Calculated properties

At the r²SCAN level, Ba$_{2}$Au$_{3}$Sb in Fmmm shows a ρ × λ (worst axis) of 183 ×10⁻¹⁶ Ω m².
According to r²SCAN, YCuGa$_{5}$ in P4/mmm has a ρ × λ (worst axis) of 12.9 ×10⁻¹⁶ Ω m².
At the r²SCAN level, Ca$_{3}$PdGa$_{3}$Sn$_{2}$ in P$\bar{6}$2m shows a ρ × λ (worst axis) of 25.6 ×10⁻¹⁶ Ω m².
At the r²SCAN level, HfNiRu$_{2}$B in P4/mmm shows a ρ × λ (worst axis) of 61.0 ×10⁻¹⁶ Ω m² and a transport spin polarization P$_{t}$ of -55 %.
At the r²SCAN level, Ag$_{2}$Au$_{6}$Zn in P4$_{2}$/mnm shows a ρ × λ (worst axis) of 11.8 ×10⁻¹⁶ Ω m².
According to r²SCAN, CaCo2Si2N in I4/mmm has a ρ × λ (worst axis) of 26.7 ×10⁻¹⁶ Ω m² and a transport spin polarization P$_{t}$ of 12 %.
At the r²SCAN level, BaCa$_{2}$Ag$_{3}$ in P4/mmm shows a ρ × λ (worst axis) of 15.3 ×10⁻¹⁶ Ω m².
At the r²SCAN level, Mg$_{6}$HgPb$_{2}$ in P$\bar{6}$2m shows a ρ × λ (worst axis) of 63.3 ×10⁻¹⁶ Ω m².